DFT results

Q: What does r²SCAN give for La2Pt4Sb3As in P-4m2?
A: The electrons per atom (filled shells, La 5d) is 2.1, the band centre from the Fermi level (filled shells, La 5d) is -2.80 eV, the electrons per atom (filled shells, La 4f) is 0.2, the band centre from the Fermi level (filled shells, La 4f) is -1.90 eV, the electrons per atom (filled shells, Pt 5d) is 9.0 and the band centre from the Fermi level (filled shells, Pt 5d) is -3.81 eV.